compound & symmetry & case & experimental value & theory & remark & result \\
\hline
orthorhombic In$_{6}$P$_{5}$As & C222 & - & - & r2SCAN meta-GGA & doubtful: it includes the strain energy of another functional's geometry & formation energy -0.37 eV per atom \\
trigonal Ga$_{5}$AlN$_{4}$P$_{2}$ & P3m1 & neutral vacant gallium site (Va$_{Ga}$) (site 1 of 5), 36-atom supercell, elemental reference states & - & PW91 & doubtful: it includes the strain energy of another functional's geometry & defect formation enthalpy ΔH$_{f}$ -0.38 eV \\
monoclinic BiBr & C2/m & - & - & r2SCAN meta-GGA & doubtful: it includes the strain energy of another functional's geometry & formation energy -0.63 eV per atom \\
tetragonal SnSiO$_{4}$(100) surface & P$\bar{4}$2$_{1}$m & slab thickness = 6.8 Å & - & HSE06@PBE & - & theoretical min. direct gap 3.705 eV \\
Co3Ag & I4/mmm & (100) surface, 3.7 Å film & - & PW91 & - & magnetic moment 1.32 μ_B/atom \\
O'3-NaNiO$_{2}$(100) surface & C2/m & slab thickness = 10.0 Å & - & HSE03 & - & magnetic moment 0.25 μ_B/atom \\
orthorhombic Pt$_{2}$GaSb & Pmn2$_{1}$ & - & - & PET-OMat-S (machine-learned potential) & - & formation energy -0.49 eV per atom \\
monoclinic Si$_{2}$CGe(010) surface & Cm & slab thickness = 5.1 Å & - & GGA-PBEsol & - & density of states N(E) averaged over approximately E$_{F}$ ± 0.2 eV 0.399 states/eV per atom \\
monoclinic Ge$_{2}$BiSbTe$_{5}$ & Cm & - & - & GGA-PBEsol & - & formation energy -0.08 eV per atom \\
monoclinic Pd$_{2}$TeS$_{3}$ & Pc & - & - & rev-vdW-DF2 & - & formation energy -0.33 eV per atom \\
B2 PdIn(110) surface & - & slab thickness = 6.9 Å & - & SevenNet-l3i5 (machine-learned potential) & - & surface energy 0.55 J/m2 \\
trigonal Ga$_{4}$Al$_{2}$N$_{5}$P & P3m1 & neutral vacant aluminum site (Va$_{Al}$) (site 2 of 2), 36-atom supercell, elemental reference states & - & PET-OMat-S (machine-learned potential) & - & defect formation enthalpy ΔH$_{f}$ 6.98 eV \\
rutile TiO2 & P42/mnm & (110) surface, 13.0 Å film & TiO2 (rutile, P42/mnm): electron affinity 4 eV (single crystal, vacuum-reduced n-type, derived using Au work function 4.9 eV, Au Schottky barrier height) & GGA-PBEsol & - & electron affinity 5.35 eV \\
orthorhombic Sn$_{2}$S$_{3}$Te & Ima2 & neutral oxygen interstitial (O$_{i}$), supercell of 24 atoms & - & r2SCAN meta-GGA & - & largest atomic shift in the host crystal 0.626 Å \\
trigonal In$_{2}$SeS & P3m1 & - & - & PBE+D3(BJ) & - & volume 27.7 Å³/atom \\
trigonal In$_{3}$Al$_{2}$GaN$_{6}$ & P31m & - & - & GGA-PBEsol & doubtful & direction-averaged optical dielectric constant 6.724 \\
Ta2MoWO11 & R3m & - & - & PBE+D3(BJ) & doubtful & hole effective mass (harmonic mean over directions) 2.420 m_0 \\
rhombohedral BiAgSeTe & R3m & neutral bismuth on the silver site (Bi$_{Ag}$), 28-atom supercell, elemental reference states & - & MACE-MPA-0 (machine-learned potential) & - & defect formation enthalpy ΔH$_{f}$ 0.22 eV \\
fcc Al(111) surface & - & slab thickness = 20.9 Å & Al (Fm-3m): mean surface energy 1.08 J/m² (polycrystal) & MS2 & - & surface energy 0.95 J/m2 \\
rhombohedral W$_{2}$Mo$_{5}$(0001) surface & R$\bar{3}$m & slab thickness = 6.3 Å & - & PET-MAD-S 1.6 (machine-learned potential) & - & surface energy 3.36 J/m2 \\
cubic K$_{3}$Bi & - & - & K3Bi (P63/mmc): formation enthalpy -226.4 kJ/mol & r2SCAN meta-GGA & - & formation energy -0.50 eV per atom \\
WMoS3Te & P3m1 & - & - & PBE+D3(BJ) & - & unit-cell edge length a 3.228 Å; cell length c 12.50 Å \\
trigonal In$_{2}$AlN$_{3}$ & P3m1 & oxygen at the nitrogen position (O$_{N}$) (site 6 of 6), 1-in-18 replacement & - & r2SCAN meta-GGA & - & unit-cell edge length a 3.403 Å; cell length c 16.74 Å; mean distance between the dopant and its 4 nearest neighbours 2.164 Å; atomic volume change ΔΩ/Ω$_{0}$ 1.011 % \\
rhombohedral CsNbF$_{6}$(11$\bar{2}$0) surface & R$\bar{3}$ & slab thickness = 12.0 Å & - & HSE06@PBE & - & theoretical min. direct gap 8.108 eV \\